Calculated properties

r2SCAN+rVV10 predicts that a neutral gold-site vacancy (V(Au)) in TiNi4Au [F-43m] (24-atom cell) has a N(E) within ~0.4 eV of E_F of 0.786 states/eV per atom.

LDA gives Sc4Ru2NiGa [R-3m] a N(E) within ~0.4 eV of E_F of 0.569 states/eV per atom.

HSE predicts that In3Al6BC2 [C2/m] has a N(E) within ~0.4 eV of E_F of 0.195 states/eV per atom.

r2SCAN+SOC predicts that a tantalum-on-titanium substitution (Ta(Ti)) in α-TiCr2 (1 in 8) has a N(E) within ~0.4 eV of E_F of 0.566 states/eV per atom.

GGA-PBEsol predicts that Sb substituting for As (9-fold site) in ScRh6As4 [P-6m2] (1 in 12) has a N(E) within ~0.4 eV of E_F of 0.530 states/eV per atom.

GGA-PBEsol predicts that a gold-on-osmium substitution (Au(Os)) in GdOs2Si2 [I4/mmm] (1 in 10) has a N(E) within ~0.4 eV of E_F of 0.520 states/eV per atom, a spin polarization P close to the Fermi level of -9.71 %, a total magnetization of the cell of 34.99 μ_B and a highest spin magnetic moment among all atomic sites of 6.985 μ_B.

GGA-PBEsol gives MoP [P-6m2] a N(E) within ~0.4 eV of E_F of 0.396 states/eV per atom.

WC predicts that an aluminum-on-zinc substitution (Al(Zn)) (site 1 of 2) in MgTiRh4Zn2 [P4/mmm] (1 in 8) has a N(E) within ~0.4 eV of E_F of 0.379 states/eV per atom.